Computed values

Crystal & Case & Theory & Remark & min. W-W bond distance [Å] & Longest W–W bond [Å] & r(W_surf–N_ads) [Å] \\
\hline
clean W(110) & surface W atom (bonded to 10 W, and to N of the adsorbate; level with the adsorbate-free surface's top heavy atom) beside reacted N2O (split into N2 (on W) and O (on W)), surface concentration Γ = 0.88 nm⁻² & r2SCAN+rVV10 & other products may be lower & 2.67 & 3.20 & 2.03 \\